DFT results

r2SCAN meta-GGA run on ZrAu2 (space group I4/mmm), no spin finished: shear modulus = 39.1 GPa, Young's modulus = 109 GPa
r2SCAN meta-GGA run on AlYBr₆ (space group P1̄) finished: shear modulus = 2 GPa, Young's modulus = 5 GPa
r2SCAN+U run on NiAl2SiO6 (space group R3) finished: shear modulus = 150 GPa, Young's modulus = 375 GPa
r2SCAN+rVV10 run on Ga₂PtNa (space group R3̄m) finished: shear modulus = 25 GPa, Young's modulus = 65 GPa
r2SCAN+D4 run on Ti₂Sb₃S₄ (space group P1̄) finished: shear modulus = 12 GPa, Young's modulus = 31 GPa
r2SCAN meta-GGA run on ZnTi₂Sb₃ (space group P4₂/nmc) finished: shear modulus = 60 GPa, Young's modulus = 148 GPa
r2SCAN meta-GGA run on La2InAlTa2O10 (space group C2/c) finished: shear modulus = 45 GPa, Young's modulus = 116 GPa
r2SCAN meta-GGA run on MoK₂O₄ (space group C2/m) finished: shear modulus = 11 GPa, Young's modulus = 29 GPa
r2SCAN meta-GGA run on ScLuC (space group R3) finished: shear modulus = 60 GPa, Young's modulus = 145 GPa
r2SCAN+U+rVV10 run on TiHgO₃ (space group R3̄) finished: shear modulus = 22 GPa, Young's modulus = 63 GPa
DFT (PBEsol) run on Cr₄SiB₄ (space group Immm) finished: shear modulus = 191 GPa, Young's modulus = 473 GPa
r2SCAN+rVV10 run on Nb2CSe2 (space group P63mc) finished: shear modulus = 46 GPa, Young's modulus = 114 GPa
r2SCAN+rVV10 run on GaMoGe₂ (space group I4/mmm) finished: shear modulus = 64 GPa, Young's modulus = 164 GPa
DFT (PBEsol) run on Ga₂TaSi (space group Cmmm) finished: shear modulus = 62 GPa, Young's modulus = 164 GPa
r2SCAN meta-GGA run on delta-TiU₂ finished: shear modulus = 138 GPa, Young's modulus = 311 GPa
r2SCAN+rVV10 run on In₄SbAs₃ (space group P2₁/m) finished: shear modulus = 21 GPa, Young's modulus = 51 GPa
r2SCAN meta-GGA run on SnSc₂Th₂SiC (space group C2/m) finished: shear modulus = 58 GPa, Young's modulus = 144 GPa
r2SCAN meta-GGA run on Ir₃Co₇ (space group Amm2) finished: shear modulus = 111 GPa, Young's modulus = 283 GPa
r2SCAN meta-GGA run on Sr3Bi2Al2O3 (space group R32) finished: shear modulus = 30 GPa, Young's modulus = 75 GPa
r2SCAN meta-GGA run on Fe₅As₂Te₂ (space group C2/m) finished: shear modulus = 31 GPa, Young's modulus = 79 GPa
r2SCAN meta-GGA run on columbite-type V₂MgO₆ finished: shear modulus = 67 GPa, Young's modulus = 174 GPa
r2SCAN meta-GGA run on Sn₄AgPt₃ (space group P3̄m1) finished: shear modulus = 32 GPa, Young's modulus = 88 GPa
r2SCAN meta-GGA run on AlPdF₆ (space group P1̄) finished: shear modulus = 40 GPa, Young's modulus = 93 GPa
r2SCAN meta-GGA run on Ba₂Sc₂B₄O₁₁ (space group P2₁/c) finished: shear modulus = 43 GPa, Young's modulus = 113 GPa